{"formula": "α-cristobalite SiO2(101) with 4.9 single silanols per nm²", "case": "Si atom (in a molecule with no bond to the surface; bonded to H, 2 O and C) of intact adsorbed SiHMe(OEt)2, coverage 0.61 per nm²", "xc": "r²SCAN on r²SCAN+rVV10 geometries", "Bader atomic charge q(Si) in the electronic ground state [e]": 2.96, "atoms-in-molecules (AIM) charge on Si with the core vacancy present and its charge counted [e]": 2.55, "increase in the adsorbate's Bader electron population with the core hole (an overestimate of the charge transfer)": 0.06}
{"formula": "amorphous Ga-Zn oxide (Ga:Zn = 1:5)", "case": "Zn atom (bonded to 5 O; 2.78 Å from the defect) at interstitial H (charge +1; as a hydroxyl; nearest metals Zn at 2.4 Å, Zn at 2.5 Å, Zn at 2.5 Å, Zn at 2.6 Å and Zn at 2.8 Å)", "xc": "r2SCAN meta-GGA", "remark": "not checked against measurements; a learned potential made the glass; includes a lasting rearrangement of the glass; without the cell's charged background, about 0.2 eV higher per unit of positive charge; with the core hole its sign may differ", "Zn 1s BE shift (initial state only) vs. mean Zn BE of the defect-free film [eV]": -0.07, "Zn 1s binding energy shift without final-state effects, relative to the same atom in the absence of the defect [eV]": 0.12}